Simulation summary

Q: What does r²SCAN+U give for orthorhombic Na2GaCrF8 (Cmmm, No. 65)?
A: The electron DOS effective mass is 9.7 m_0, the NC (300 K) is 7.6e+20 cm⁻³, the gap to the next-higher conduction band in the same spin channel is 0.72 eV, the energy distance to the bottom of the conduction band of opposite spin is 0.88 eV, the hole density-of-states effective mass is 20 m_0 and the effective density of states in the valence band at 300 K is 2.3e+21 cm⁻³.